Computed values

When MnFeNi2 (Pmmm) ((100) in-plane biaxial strain of +2%) is calculated with RPBE, the magnetic moment is 1.90 Bohr magnetons per atom.

When Mn2Sb2O5 (P-3m1) (at 4.5 GPa) is calculated with rev-vdW-DF2, the magnetic moment is 1.11 Bohr magnetons per atom.

We ran AM05 on B20 MnSi (uniaxially strained by +2% along [110]) and found that its magnetic moment is 0.46 Bohr magnetons per atom. In experiments on unstrained MnSi (B20, P213), the saturation moment per atom is 0.2 μB (spontaneous moment per Mn; helimagnetic in zero field).

We ran PBEsol on Fe2SnSi (P-6m2) (same cell size and shape as Fe2SnGe) and found that its magnetic moment is 0.72 Bohr magnetons per atom.

We ran PBE on FeCoPd2 (Fm-3m) and found that its magnetic moment is 1.40 Bohr magnetons per atom.

When Mo2Co2Ni (I4/mmm) ((110) in-plane biaxial strain of +2.25%) is calculated with PBEsol, the magnetic moment is 0.55 Bohr magnetons per atom.

When Sr2Fe2Ni5F18 (P-1) is calculated with r2SCAN, the magnetic moment is 0.22 Bohr magnetons per atom.

We ran PBE on Mn6ZnGaC2 (P4/mmm) and found that its magnetic moment is 0.94 Bohr magnetons per atom.

When MnTiO3-II is calculated with r2SCAN (remark: not the ground state), the magnetic moment is 1.00 Bohr magnetons per atom.

We ran WC on La4Mn3FeSi4 (Pmm2) (+3% biaxial strain in the (001) plane) and found that its magnetic moment is 0.40 Bohr magnetons per atom.

When Ag6FeO4 (P63mc) is calculated with PBE+U, the magnetic moment is 0.00 Bohr magnetons per atom.

We ran PBE on CoAl (P-3m1) and found that its magnetic moment is 0.72 Bohr magnetons per atom.

When Na2LiNi3O6 (P-1) ((010) in-plane biaxial strain of -4.5%) is calculated with HSE06, the magnetic moment is 0.25 Bohr magnetons per atom.

When γ-Ni is calculated with RPBE, the magnetic moment is 0.63 Bohr magnetons per atom. In the lab, it shows a saturation moment per atom of 0.61 μB (fcc).

We ran SCAN on PrHg2 (P6/mmm) (sheared by +2.4% between the [1-100] and [0001] axes) (remark: not the ground state; doubtful: it relaxed to a cell whose proportions differ from the given one's by over 8%) and found that its magnetic moment is 0.86 Bohr magnetons per atom.

We ran PBEsol on NaLiMn4S8 (F-43m) ((110) in-plane biaxial strain of +0.5%) and found that its magnetic moment is 0.72 Bohr magnetons per atom.

When BiFe2SbO6 (Cm) ((100) in-plane biaxial strain of +2%) is calculated with HSE06, the magnetic moment is 1.00 Bohr magnetons per atom.

When SrCaRu2O6 (I-42m) (-1.5% biaxial strain in the (100) plane) is calculated with PBE, the magnetic moment is 0.36 Bohr magnetons per atom.

When Sr2TiMnO6 (P4/mmm) is calculated with TPSS, the magnetic moment is 0.30 Bohr magnetons per atom.

When tolbachite (CuCl2) (C2/m) (+4.5% shear strain between [100] and [010]) is calculated with PBEsol, the magnetic moment is 0.00 Bohr magnetons per atom.

We ran PBEsol on LaScNiO4 (I4mm) and found that its magnetic moment is 0.06 Bohr magnetons per atom.

We ran r2SCAN on Na2MnZnF6 (P4/mmm) and found that its magnetic moment is 0.00 Bohr magnetons per atom.

We ran PBE on YFe2CoH6 (Amm2) (same cell size and shape as YV2CoH6) and found that its magnetic moment is 0.39 Bohr magnetons per atom.

We ran r2SCAN on Mn4FeNi5 (P4/mmm) and found that its magnetic moment is 2.22 Bohr magnetons per atom.